Task: estimate the r²SCAN+U result for the (100) surface of NiTeO3 (space group Pnma).
Answer: surface energy γ 0.58 J/m^2

Task: estimate the DFT-PBEsol result for HfZr4Ge3 (space group I4/mcm).
Answer: mean formation energy of a set of vacancies 2.40 eV